{"formula": "C15 Au2Pb", "case": "neutral vacant Pb site (Va_{Pb}), supercell of 24 atoms", "xc": "LDA", "calculated ε(lowest unoccupied) − ε(highest occupied) [eV]": 0.000}
{"formula": "Al2As3Ga2P (11-20) surface", "sg": "R3m, #160", "case": "thickness t = 7.9 Å", "xc": "MACE-MPA-0 (machine-learned potential)", "surface energy per unit area [J/m²]": 0.6}
{"formula": "Sr2FeH6", "sg": "Fm-3m", "case": "(111) surface, 17.2 Å film", "xc": "PBE", "remark": "doubtful", "CBM depth below vacuum [eV]": 1.2}
{"formula": "MgO2Pb (100) surface", "sg": "P4/nmm, #129", "case": "thickness t = 4.0 Å", "xc": "HSE06@PBE", "calculated direct band gap [eV]": 2.819}
{"formula": "MgSn3Zn2O6", "sg": "Pm", "case": "neutral O interstitial, 24-atom cell", "xc": "r²SCAN0", "calculated largest spacing between adjacent energy levels near the Fermi level [eV]": 3.007, "calculated ε(lowest unoccupied) − ε(highest occupied) [eV]": 3.007}
{"formula": "SSeZn2", "sg": "R3m, #160", "case": "neutral vacant Zn site (Va_{Zn}) (next to 3 S and 1 Se), supercell of 28 atoms", "xc": "r2SCAN", "remark": "doubtful: the moment doesn't fit the electron count, so bands are partly filled on this k-mesh", "total spin moment per cell [Bohr magnetons]": 0.591, "max. atomic spin moment ms [Bohr magnetons]": 0.097}
{"formula": "LiNiP (100) surface", "sg": "P4/nmm, #129", "case": "thickness t = 9.3 Å", "xc": "PBE", "average nearest-neighbour interatomic distance [Å]": 2.335, "separation of the film's two opposite outermost atomic planes [Å]": 7.675, "shortest interatomic contact [Å]": 2.141}
{"formula": "La4N2Se3 (100) surface", "sg": "Pnnm, #58", "case": "thickness t = 14.4 Å", "xc": "HSEsol", "calculated VBM–CBM gap [eV]": 1.1}
{"formula": "O4SiSn (100) surface", "sg": "Pmn2_1, #31", "case": "thickness t = 5.9 Å", "xc": "PBE0@PBE", "valence band maximum below the vacuum level [eV]": 9.3}
{"formula": "InGa2P3", "sg": "Imm2", "case": "(010) surface, 5.9 Å film", "xc": "PBE", "CBM depth below vacuum [eV]": 5.0}
{"formula": "AlGaO3", "sg": "P-1, #2", "case": "substitutional Pb on the Al site (Pb_{Al}), substitution level 1/6", "xc": "PBEsol", "lattice constant a [Å]": 3.045, "unit-cell edge length b [Å]": 5.828, "lattice parameter c [Å]": 6.286, "mean dopant–neighbour distance over the 6 closest atoms [Å]": 2.287, "volume change per atom [%]": 5.842}
{"formula": "GeSi2Sn", "sg": "P3m1, #156", "xc": "r2SCAN", "lattice constant a [Å]": 4.070, "lattice parameter c [Å]": 6.749}
{"formula": "AlGaIn3N5", "sg": "Cm, #8", "xc": "PBEsol", "ρ [g/cm3]": 6.293, "average nearest-neighbour interatomic distance [Å]": 1.986, "lattice constant a [Å]": 11.21, "unit-cell edge length b [Å]": 3.353, "lattice parameter c [Å]": 8.255, "conventional unit-cell parameter β [deg]": 119.6}
{"formula": "Al2InO6Sc", "sg": "R3, #146", "xc": "SevenNet-l3i5 (machine-learned potential)", "volume [Å3/atom]": 10}
{"formula": "Ge7Sn", "sg": "Amm2, #38", "xc": "GFN1-xTB (tight binding)", "electronic DOS in a window of about ±0.4 eV centered on the Fermi energy [states/eV per atom]": 0.070}
{"formula": "PtSeTe (11-20) surface", "sg": "P3m1, #156", "case": "thickness t = 3.9 Å", "xc": "PBEsol", "vacuum work function [eV]": 4.4}